DFT results

[DFT (r2SCAN)] AlCoTi (Cmcm), (110)-oriented surface, 10.9 Å film: density of electronic states g(E) within roughly 0.2 eV on either side of the Fermi level = 0.838 states/eV per atom